Q: What does DFT (r2SCAN) give for RuScZn4 (#216)?
A: The mean net atomic charge of Sc from Bader analysis is 1.56 e, the mean net atomic charge of Ru from Bader analysis is -0.83 e and the mean net atomic charge of Zn from Bader analysis is -0.18 e.

Q: What does DFT (r2SCAN) give for Mo3Ru (#223)?
A: The mean net atomic charge of Mo from Bader analysis is 0.34 e and the mean net atomic charge of Ru from Bader analysis is -1.01 e.

Q: What does r2SCAN+rVV10 give for Be2Br8Pt (#12)?
A: The mean net atomic charge of Be from Bader analysis is 1.68 e, the mean net atomic charge of Pt from Bader analysis is 0.62 e and the mean net atomic charge of Br from Bader analysis is -0.50 e.

Task: estimate the r2SCAN+rVV10 result for CoCrTe2 (#14).
Answer: mean net atomic charge of Co from Bader analysis 0.17 e, mean net atomic charge of Cr from Bader analysis 0.90 e and mean net atomic charge of Te from Bader analysis -0.53 e